DFT results

- gas-phase ion-pair formation e⁻ + SiF(NHMe) → Si(NHMe)⁺ + F⁻ + e⁻: ωB97M-V//ωB97X-D3(BJ) (remark: not checked against measurements) 0 K thermochemical threshold energy 9.49 eV
- the gas-phase dissociative ionization e⁻ + HfCl4(py) → HfCl3(py) + Cl⁺ + 2 e⁻, py: pyridine: PBE0-D3(BJ)//ωB97X-D3(BJ) (remark: not checked against measurements) 0 K thermochemical threshold energy 17.52 eV
- Si–Si oxidation reaction between the ClO⁻ anion and the Si(SiH3)F2–SiH3 molecular cluster model of silicon in water, 3 further explicit waters, etchant at 1 mol/L, multistep oxidation: ωB97M-V/SMD//B3LYP-D4 (remark: this method missed its lab check) ΔG(separated reactants → reactant complex) at 25 °C 28.9 kJ mol⁻¹, ΔG of the adduct intermediate with respect to the separate reactants at 25 °C -15.6 kJ mol⁻¹, Gibbs energy of the second transition state relative to the separated reactants (Si-O forms, Si-Si breaks and O-Cl breaks, 25 °C) 10.3 kJ/mol, G(product complex) − G(separated reactants) at 25 °C -511.2 kJ mol⁻¹
- amorphous indium-gallium oxide (3:1 In:Ga), In atom (bonded to 6 O; to 5 O without the defect; 2.49 Å from the defect) at interstitial H (charge +1; as a hydroxyl; nearest metals In at 2.5 Å, In at 2.7 Å, In at 2.7 Å, In at 2.9 Å and In at 3.0 Å): LAK on r2SCAN geometries (remark: such values missed their lab check, which had only other elements; a learned potential made the glass; includes a lasting rearrangement of the glass) C_Q(¹¹⁵In) 175 MHz
- CuS2 [Pnnm], averaged over orientations, single crystal with fully diffuse surfaces: RPBE + a Boltzmann size-effect model (remark: not checked against measurements; its bulk resistivity comes from a calculation that missed its lab check) thin-film resistivity at 295 K and 5 nm thickness 43.4 micro-ohm cm, thin-film resistivity at 295 K and 10 nm thickness 36.5 micro-ohm cm, thin-film resistivity at 295 K and 20 nm thickness 33.1 micro-ohm cm, thin-film resistivity at 295 K and 50 nm thickness 31.3 micro-ohm cm
- perovskite BaTiO3 supercell of 8 formula units with 2 Ti replaced by Ta and 1 Ba removed, lowest arrangement found, stress-free, space group Cm: r2SCAN+rVV10 (remark: not checked against measurements) effective coordination number of Ta 5.9, largest deviation of Ta from its ideal lattice site 0.08 angstrom, average length of the bonds to titanium 1.947 angstrom, shortest Ti–X bond (X = any bonded atom) 1.817 angstrom, effective coordination number of Ti 5.1, largest deviation of Ti from its ideal lattice site 0.27 angstrom
- t-phase (P42/nmc) HfO2 with La and Ce dopants on 6.25% and 3.12% of the cation sites and compensating vacancies on 1.56% of the O sublattice, stress-free, one quasi-random Hf29La2CeO63 cell: GGA-PBEsol (remark: not checked against measurements; the tetragonal cell is distorted, and is tetragonal only on average) mean high-frequency relative permittivity 5.25
- (110)Si/SiO2 structure, Si atom (bonded to 3 Si at 2.36 to 2.41 Å; 2.1 Å from the defect's centre; 3.2 Å into the Si from the interface) at a Si vacancy (charge -2; 4.8 Å into the Si from the interface) in a stack: HSE06 ΔSCF (remark: atoms' shifts narrowly missed their lab check; one small model of the interface; the frozen core made Si's shifts 12% too large in test molecules) Si 2p XPS chemical shift from the mean binding energy inside the defect-free silicon -1.04 eV
- clean (100) surface of MgO following HCl adsorption to a coverage of 2.8 molecules/nm², removal of one surface atom as H2O(g), 1.41 nm² cell: r2SCAN+rVV10 (remark: not checked against measurements; a rebuilt layer, which a real surface needn't reach; an upper bound) minimum removal energy over the sites sampled, any ligands coming from the surface 1.85 eV
- amorphous indium-zinc oxide (2:1 In:Zn), In atom (bonded to 5 O; to 6 O without the defect; 2.35 Å from the defect) at an O vacancy (charge 0; the missing O was bonded to 3 In; nearest metals In at 1.4 Å, In at 2.1 Å, In at 2.4 Å, In at 3.3 Å and In at 3.3 Å): r²SCAN (remark: not checked against measurements; a learned potential made the glass; with the core hole its sign may differ) initial-state In 1s core-level shift (CLS) from the mean In binding energy in the defect-free film 0.23 eV, In 1s binding energy shift without final-state effects, relative to the same atom in the absence of the defect 0.40 eV
- amorphous In-Ga-Zn oxide (In:Ga:Zn = 2:1:3), O atom (of a hydroxyl; neighbours Zn at 1.98 Å (which has 4 O), In at 2.17 Å (4 O), In at 2.21 Å (6 O); H at 1.012 Å; 1.01 Å from the defect) at interstitial H (charge -1; as a hydroxyl; nearest metals Zn at 2.4 Å, Ga at 2.5 Å, In at 2.7 Å, In at 2.7 Å and In at 2.7 Å): LAK on r2SCAN geometries (remark: such values missed their lab check; a learned potential made the glass; metals trap two of the electrons, and in HSE06 such forms are almost never as stable as charge +1; includes a lasting rearrangement of the glass) electric quadrupole coupling constant C_Q of the O-17 nucleus -3.55 MHz, asymmetry parameter η of the electric field gradient tensor 0.35
- Si(100)-(2×1), with one H on each dimer atom, reaction Si-H* + Si(nPr)(OMe)3 → Si-Si(nPr)(OMe)2* + MeOH (ligand exchange on a hydrogen-ended surface), 1.18 nm² cell: RPBE//r2SCAN+rVV10 (remark: not checked against measurements) E_a (relative to the adsorbed state) 2.26 eV, saddle-point energy relative to the separated reactants 2.61 eV, backward barrier from the adsorbed products 1.17 eV, overall barrier height, largest energy difference between any state and a later, higher one, counting desorption 2.61 eV
- gas-phase reaction NbOI3 → NbOI2 + I: ωB97M-V//PBE0-D3(BJ) (remark: not checked against measurements; unsure, as CCSD(T) disagrees) bond dissociation enthalpy at 298 K 267.6 kJ mol⁻¹, Gibbs free energy of reaction at 298 K and 1 bar 223 kJ mol⁻¹, Gibbs free energy of reaction at 500 K and 1 bar 192 kJ mol⁻¹, Gibbs free energy of reaction at 700 K and 1 bar 161 kJ mol⁻¹
- coherently strained Co on Ta(110), 3 monolayers: r2SCAN+rVV10 workfunction 4.21 eV, d_min(first layer–Ta_sub) 2.56 angstrom, average Bader charge of the first-layer atoms -0.33 e, layer-resolved Hirshfeld spin moment per atom of the top layer, absolute value 2.13 Bohr magnetons, surface-layer d-band centre with respect to the Fermi level -1.89 eV
- gas-phase reaction Al(OH)2 → Al(OH) + OH: a collision-limit estimate on PBE0-D3(BJ) (remark: not checked against measurements) log10 of an upper bound on the high-pressure rate constant in s⁻¹ at 200 °C -19.3, log10 of an upper bound on the high-pressure rate constant in s⁻¹ at 300 °C -13.0, log10 of an upper bound on the high-pressure rate constant in s⁻¹ at 400 °C -8.6
- amorphous InGaZnO_x (In/Ga/Zn molar ratio 5/1/6), metal with the most spin at an O vacancy (charge +1): HSE06 on r2SCAN geometries (remark: not checked against measurements; a learned potential made the glass; this method's Ga and In couplings were 30 to 70% too small in two measured radicals; the isotropic part lacks core polarization; such forms are almost never the stable ones; most sites may ionize in a larger cell) isotropic ⁶⁹Ga hyperfine coupling (mean over 5 sites where that is Ga) 1306 MHz, isotropic ⁶⁹Ga hyperfine coupling (lowest of 5 sites where that is Ga) 599 MHz, isotropic ⁶⁹Ga hyperfine coupling (highest of 5 sites where that is Ga) 2420 MHz, scatter (1σ) of the isotropic ⁶⁹Ga hyperfine coupling (over 5 sites where that is Ga) 736 MHz
- transformation of surface-bound Ta(NH)Br2 into surface-bound Ta(HBr)NBr on the nitrogen-terminated (10-11) face of epsilon-TaN: RPBE//rev-vdW-DF2 (remark: only an estimate, as no saddle converged) reaction barrier measured from the adsorbed reactant 2.41 eV
- Heusler MgNi2In [Fm-3m]: r²SCAN (remark: not checked against measurements) ρ₀λ figure of merit in the constant-mean-free-path approximation 7.57 ×10⁻¹⁶ Ω m²
- 180° DW on (31-40) in wurtzite-type ZnO, an IDB* with a kink every 3½ cells, whose step moves those kinks, at +5% biaxial strain across the polar axis: r2SCAN+rVV10 average zinc bond length within a domain 2.003 angstrom, mean bond length d_av of Zn in the domain-wall layer 2.008 angstrom, Zn mean bond length (moving domain wall, transition state) 2.012 angstrom
- zinc-blende silicon carbide, Zr incorporated on the Si sublattice, neutral, 1e20 defects/cm³, 300 K, relaxation-time approximation: PBEsol (partly with r2SCAN force constants) + T-matrix and Boltzmann transport (remark: the same calculation in r2SCAN missed its lab check; may not be converged in the phonon mesh; from a small supercell, whose images affect the defect strongly) ν at 50% cumulative κ_L 2.6 THz, MFP below which phonons contribute 50% of the lattice thermal conductivity 710 nm
- cyclo[C(CHCH3)CHCH(O)CHCHCH]* + O* → cyclo[C(CHCH2)CHCH(O)CHCHCH]* + OH* on Mo(111): rev-vdW-DF2 (remark: not checked against measurements) ΔE of reaction with adsorbates at infinite separation 0.29 eV
- thiophene adsorbed on bare RuAl(110), coverage 1.00 per nm², reacted: its S on 1 Al and 2 Ru, 1 of its C on 1 Al and 2 Ru, 1 of its C on 1 Ru, 2 of its C on 1 Al and 1 Ru, rearranged, and in the adsorbate 1 S-C bond opened: r2SCAN+rVV10 (remark: this method missed its lab check; other products may be lower) reactive adsorption energy from the gas (negative if exothermic) -3.01 eV
- H-passivated Si0.5Ge0.5(100)-2×1 surface with one H atom per dimer atom, band of the Si-H stretch of SiH bonded to Ge and two Si (mixed with the Si-H stretch of SiH bonded to two Ge and Si; one mode per cell), 1.2 nm² cell: rev-vdW-DF2 (remark: not checked against measurements; one random arrangement of the alloy) IR intensity per cell with the field normal to the surface 3.6 km/mol
- bare W(110), MoOF4 adsorbed on a full inhibitor layer of butanethiol (bound by BuSH → C4H9* + S* + ½ H2; 2.7 per nm²), less one molecule per cell,, 1.48 nm² cell: transition-state theory on rev-vdW-DF2//r2SCAN+rVV10 (remark: not checked against measurements; with estimated vibrations) activation energy of non-dissociative desorption at 400 °C (Arrhenius) 3.39 eV, lg(k_des/s⁻¹), molecular desorption, T = 250 °C -14.2, lg(k_des/s⁻¹), molecular desorption, T = 400 °C -6.9, lg(k_des/s⁻¹), molecular desorption, T = 550 °C -2.3
- c-indium sesquioxide, complex formed by Si incorporated on the In sublattice and N incorporated on the O sublattice, charge +1, spin 1/2, on the In site with 6 O at a mean 2.19 Å, about C1 symmetry, nucleus: Si with 4 O at 1.68 to 1.69 Å, part of the defect, 2.82 Å from the atom with the most spin: HSE (remark: this charge is never the stable one; the isotropic part lacks core polarization) ²⁹Si A-tensor principal component of least magnitude 6.37 MHz, middle principal silicon-29 HFC value by magnitude 7.29 MHz, largest-magnitude principal value of the ²⁹Si hyperfine tensor 7.39 MHz
- melt-quenched amorphous InGaZnO4 (quench rate 3 K/ps), metal with a share of the trapped electrons at an O vacancy holding one H (charge -1; with two electrons trapped on metals): LAK on r2SCAN geometries (remark: such values missed their lab check, which had only other elements; a learned potential made the glass; some sites may ionize in a larger cell; some sites include a lasting rearrangement of the glass; most sites are probably less stable than at charge +1) 4-site mean of the magnitude of C_Q = eQV_zz/h for In-115 bound to 5 O 195 MHz
- neutral I atom interacting with a neutral Ta atom in vacuum, lowest electronic state found, positive if the Ta end is positive: scalar-relativistic r2SCAN dipole moment μ at an interatomic distance of 0.4 Å 1.41 D, dipole moment μ at an interatomic distance of 0.45 Å 3.20 D, dipole moment μ at an interatomic distance of 0.5 Å 3.16 D, dipole moment μ at an interatomic distance of 0.6 Å -2.00 D, dipole moment μ at an interatomic distance of 0.7 Å -3.11 D, dipole moment μ at an interatomic distance of 0.8 Å -3.41 D
- amorphous Al2O3 with an amorphous ZrO2 overlayer, O atom (bonded to 2 Al at 1.75 to 1.81 Å and 1 Zr at 2.11 Å; 2.2 Å from the defect's centre; 1.2 Å into the amorphous Al2O3 from the interface) at interstitial H (charge -1; 0.1 Å into the amorphous Al2O3 from the interface) in a stack: r2SCAN ΔSCF on HSE06 geometries (remark: atoms' shifts narrowly missed their lab check; one small model of the interface; includes this model's interface dipole) O 1s core-electron binding energy shift (ΔCEBE), zeroed at the interior average of the amorphous ZrO2 film without the defect 0.18 eV
- aminated monoclinic HfO2(001), with 3.8 bridging NH2 and 3.8 bridging OH per nm², etch step HBr(g) → Br (on 1 Hf) + H (on 1 O) (HBr splitting its H-Br bond, starting over Hf and O), 1.06 nm² cell: RPBE//r2SCAN+rVV10 (remark: not checked against measurements; the surface is metastable, as it has a lower form) reaction energy relative to the separated reactants -0.57 eV
- Hf-doped β-Ga2O3 (C2/m, 4.17% of Ga sites substituted, 1.6×10²¹ cm⁻³), periodic array of neutral dopants, site beside 6 O, at the undoped r2SCAN lattice, site symmetry m, no spin-orbit coupling: r²SCAN (remark: not checked against measurements) zone-folding-corrected Fermi velocity ratio v_F(doped)/v_F(undoped band) 0.99, Fermi-surface spectral weight of the unfolded band 97 %, Hf character of the band at the Fermi surface 0.8 %, host band weight on the substitution site before doping (at the Fermi surface) 2.0 %
- the gas-phase dissociation SiMe3(OPh) → SiMe2(OPh) + CH3: r2SCAN-D4//ωB97X-D3(BJ) (remark: not checked against measurements) bond dissociation energy D_0 3.66 eV
- amorphous WO3 with 4.1 OH/nm² (model of the native oxide on W), reaction EtOH → OEt* + H* (by O-H scission; EtOH = ethanol), 1.46 nm² cell, gas at 10 Pa: transition-state theory on ωB97M-V//r2SCAN+rVV10 (remark: r2SCAN+rVV10 missed its lab check on sticking probabilities; one patch of a glass that a learned potential made; with estimated vibrations) Arrhenius activation energy at 250 °C, relative to the adsorbed state 1.12 eV, log10(k/s⁻¹) from the adsorbed state at 250 °C 2.7, log10 of the reverse rate constant in s⁻¹ at 250 °C 4.7, log₁₀ of the forward reaction rate per surface site (s⁻¹) at 250 °C, back reaction ignored -3.2